r²SCAN+U run on magnesium chromium fluoride (Mg2CrF6) [P42/mnm] finished: conduction-band effective mass = 5.30 m₀
r²SCAN+rVV10 run on C24H24MnN2O8 [P-1] finished: calculated band gap = 1.0 eV
r²SCAN run on PuWC2 [Pnma] finished: closest W–C contact distance = 2.10 Å, closest Pu–C contact distance = 2.41 Å
r²SCAN run on scandium ruthenium phosphide (ScRuP) [P-62m] finished: spectral width of the indefinite-permittivity range = 1.14 eV, mean ε2 over 800–2500 nm (interband only, no Drude term) = 12
r²SCAN+rVV10 run on yttrium zirconium telluride (YZrTe4) [P2/m] finished: bulk modulus K = 28 GPa
r²SCAN run on nickel gallium arsenide (Ni5GaAs) [P4/mmm] finished: cell volume per atom = 12 A^3/atom
HSE run on C16H17N3O4 [P-1] finished: calculated smallest direct gap = 2.60 eV, calculated E_gap with SO coupling = 2.60 eV
r²SCAN run on lanthanum nickel silicide (La2Ni3Si6) [Cmmm] finished: shear elastic modulus = 83.1 GPa, Young modulus = 204 GPa, Poisson's coefficient ν = 0.23, density ρ = 5.68 g/cm^3, bulk modulus B = 124 GPa, AU = 0.18
r²SCAN+rVV10 run on Sr10As4O3 [I4/mmm] finished: shear elastic modulus = 27.5 GPa, Young modulus = 69.4 GPa, Poisson's coefficient ν = 0.26, density ρ = 4.65 g/cm^3, bulk modulus B = 48.6 GPa, AU = 0.04
r²SCAN run on Ac2PH2Cl [P-3m1] finished: formation energy = -1.5 eV per atom
r²SCAN run on Ti-V-Al compound Ti2V3Al3 [Pmmm] finished: elastic stiffness constant C11 = 132 GPa, elastic stiffness constant C12 = 115 GPa, elastic stiffness constant C13 = 79.7 GPa, elastic stiffness constant C22 = 205 GPa, elastic stiffness constant C23 = 73.0 GPa, elastic stiffness constant C33 = 222 GPa
r²SCAN run on Cu-Au-Ga compound Cu5Au6Ga [P2/m] finished: absorption cross section per unit volume of a small sphere in water from 400 to 700 nm = 28 μm²/μm³, absorption cross section per unit volume of a small sphere in water from 700 to 1350 nm = 1.6 μm²/μm³
r²SCAN run on Zr-Rh-Ir compound Zr3Rh2Ir [Cmmm] finished: closest Zr–Rh contact distance = 2.83 Å, closest Zr–Ir contact distance = 2.84 Å
r²SCAN + SOC run on palladium tin sulfide (PdSnS) [Pca21] finished: SOC-induced valence-band spin splitting = 51 meV, conduction-electron spin splitting = 18 meV
r²SCAN run on tantalum cobalt boride (TaCo2B2) [Cmc21] finished: ⟨V_Bader⟩(Ta) = 11.7 Å3, ⟨V_Bader⟩(Co) = 10.0 Å3, ⟨V_Bader⟩(B) = 8.0 Å3
r²SCAN run on Ca-Ag-Al compound Ca2Ag7Al12 [P-6] finished: ωp = 3.93 eV, √⟨v_F²⟩ = 6.24 ×10⁵ m/s, product of resistivity and mean free path = 21.1 ×10⁻¹⁶ Ω m², lowest Drude plasma frequency = 3.32 eV, maximum plasma frequency = 4.93 eV, resistivity scaling figure of merit ρλ for the best axis = 13.7 ×10⁻¹⁶ Ω m²
HSE run on ScAuSn [P63mc] finished: calculated band gap = 0.0 eV
r²SCAN run on calcium cerium protactinium nitride (Ca3Ce2PaN6) [C2/m] finished: Ce magnetic moment = 0.47 Bohr magnetons
r²SCAN run on La-Y-Ag compound La4YAg5 [P4/mmm] finished: ⟨V_Bader⟩(La) = 24.9 Å3, ⟨V_Bader⟩(Y) = 17.4 Å3, ⟨V_Bader⟩(Ag) = 30.5 Å3
r²SCAN run on La-Pd-Au compound LaPd3Au2 [P6/mmm] finished: imaginary part of the interband dielectric function at 0.5 eV = 29, imaginary part of the interband dielectric function at 0.75 eV = 27, imaginary part of the interband dielectric function at 1 eV = 28, imaginary part of the interband dielectric function at 1.25 eV = 32, imaginary part of the interband dielectric function at 1.5 eV = 31, imaginary part of the interband dielectric function at 2 eV = 20
r²SCAN+rVV10 shifted to the HSE06 gap run on C4H10Cl2S2Zn [P21/c] finished: RI at 589 nm (4° from the c axis) = 1.71, refractive index at 589 nm nearly normal to the bc plane = 1.74, refractive index along the b axis at 589 nm = 1.78
r²SCAN run on TiCoCuZn [F-43m] finished: Re εr at 633 nm wavelength = 4.4, dielectric loss factor ε″ at 633 nm wavelength = 20
r²SCAN run on Ti2IrAuAl2 [P-6m2] finished: magnitude of the Ti spin magnetic moment with spin-orbit coupling = 0.44 Bohr magnetons
r²SCAN run on Nb-Au-In compound NbAuIn2 [P4/mmm] finished: cell volume per atom = 19 A^3/atom